Computed values

According to GGA-PBEsol, a single Cu adatom on two layers of pseudomorphic Ni on Cu(100) (remark: the added element's arrangement is assumed) has a ΔE for adatom–surface atom exchange of 0.330 eV.
At the GGA-PBEsol level, an isolated Ru adatom on Ru(0001) with 0.25 ML of Ge substituted into the surface layer (remark: the added element's arrangement is assumed) shows a ΔE for adatom–surface atom exchange of -2.073 eV.
According to r²SCAN+rVV10, a single Ru adatom on the Ta(110) surface alloy with 25 at.% Au in the outermost layer (remark: the added element's arrangement is assumed) has a ΔE for adatom–surface atom exchange of -1.300 eV.
According to r²SCAN+rVV10, a single Ru adatom on one layer of pseudomorphic Au on W(110) (remark: the added element's arrangement is assumed) has a ΔE for adatom–surface atom exchange of -2.635 eV.
According to RPBE, an isolated Co adatom on Co(0001) with 0.25 ML of Ge substituted into the surface layer (remark: the added element's arrangement is assumed) has a ΔE for adatom–surface atom exchange of -0.953 eV.
At the GGA-PBEsol level, an Al adatom on Mo(100) shows a ΔE for adatom–surface atom exchange of 0.024 eV.
According to r²SCAN+rVV10, an Ir adatom on Al(111) (remark: the adatom is metastable, as it's lower once it enters or rearranges the surface) has a ΔE for adatom–surface atom exchange of -1.824 eV.